## monoclinic ZnCd₂S₂Te in No. 8, (010) slab, slab thickness = 8.3 Å
LDA results
IP: 5.88 eV

## orthorhombic AlGaP₂ in No. 25, substitutional Mg impurity at the Al site (site 1 of 2), 1/6 substitution
r2SCAN results
unit-cell parameter a: 3.878 Å
unit-cell edge length b: 11.64 Å
unit cell dimension c: 5.503 Å
average distance from the dopant site to its 4 nearest neighbors: 2.493 Å
relative change in mean atomic volume: 1.367 %

## InNbO3 in R-3, sheet, 1 layer
GW (G0W0@r²SCAN) results
calculated band gap: 4.84 eV

## NbZnGa in P4/nmm, (100) surface, 3.7 Å film
PBEsol+DMFT results
largest paramagnetic-state d-shell local moment at long times: 0.205 Bohr magnetons
instantaneous d-shell moment (maximum over sites): 1.782 Bohr magnetons
ratio of the quasiparticle effective mass to the band mass: 1.110

## monoclinic MoV₂TiSi₂ in No. 6
PBEsol results
θD from elastic constants: 424.7 K

## Ti6CrMn5 in Cmmm
PET-OMat-S (machine-learned potential) results
volume per atom: 13.5 A^3/atom

## MoWRh4 in P-1
BLYP results
remark: doubtful: it includes the strain energy of another functional's geometry
formation energy from the elements: -0.19 eV per atom

## TaMnPd6 in P4/mmm
BEEF-vdW results
DOS near EF (about ±0.4 eV): 0.383 states/eV per atom
spin polarisation in the vicinity of the Fermi level: 21.99 %
highest spin moment of any atom: 4.037 Bohr magnetons

## tetragonal ZnRh₃Nb₂ in No. 123, neutral vacant Zn site, pure-element reservoirs, 24-atom supercell
r2SCAN results
formation enthalpy: 2.26 eV

## monoclinic YBa₃Sb₃ in No. 15, neutral vacant Sb site (next to 6 Ba and 1 Y), pure-element reservoirs, 28-atom supercell
PBEsol results
formation enthalpy: 2.87 eV

## Ti2Mo3 in R-3m, Cr substituting for Mo (8-fold site), 1 in 21
r2SCAN results
unit-cell parameter a: 4.422 Å
unit cell dimension c: 13.84 Å
average distance from the dopant site to its 8 nearest neighbors: 2.651 Å
relative change in mean atomic volume: -0.672 %

## tetragonal Al₂Ru₃TaTi₄ in No. 99, (110) slab, slab thickness = 4.3 Å
PBEsol results
E_vac − EF: 4.33 eV

## monoclinic Sn₂Ge₃C in No. 8, neutral C self-interstitial, pure-element reservoirs, 30-atom supercell
r2SCAN results
formation enthalpy: 1.26 eV

## rhombohedral ZnPd₄Ti₂Mg in No. 166, neutral vacant Zn site, pure-element reservoirs, 32-atom supercell
HSE06 results
remark: doubtful: it includes the strain energy of another functional's geometry
formation enthalpy: 2.12 eV

## rock-salt MgO, substitutional Ga impurity at the Mg site, x_Ga = 12.5%
MS-PBEl results
calculated largest eigenvalue gap in the neighborhood of the Fermi level: 2.770 eV
calculated electronic gap between occupied and empty levels: 0.000 eV
experiment: undoped MgO (NaCl type, Fm-3m): band gap = 8.0 eV

## tetragonal Ir₂NbTiY in No. 119, (100) slab, slab thickness = 8.6 Å
r2SCAN results
E_vac − EF: 4.02 eV

## rhombohedral BiSc₆O₁₂ in No. 148, (112̄0) slab, slab thickness = 9.4 Å
r2SCAN results
DOS near EF (about ±0.2 eV): 0.599 states/eV per atom

## V4Mo5 in C2/m
r2SCAN results
volume per atom: 14.5 A^3/atom

## monoclinic W₂Sc₂C₃ in No. 12, (001) slab, slab thickness = 10.3 Å
r2SCAN results
average nearest-neighbor distance: 2.085 Å
slab thickness d between the centres of the outermost atoms: 8.466 Å
separation of the closest pair of atoms: 1.919 Å

## β-SrHN, (001) slab, slab thickness = 11.1 Å
HSE06 results
IP: 2.84 eV

## cubic AlMo in No. 227, (110) slab, slab thickness = 6.5 Å
HSEsol results
E_vac − EF: 4.64 eV

## orthorhombic FeMn₅ in No. 65
PBEsol results
remark: doubtful
net magnetization: 0.05 μB per atom

## B1 AmP
SCAN+rVV10 results
remark: doubtful: it includes the strain energy of another functional's geometry
formation energy from the elements: -1.36 eV per atom

## orthorhombic RuB₂ in No. 59
r2SCAN results
formation energy from the elements: -0.31 eV per atom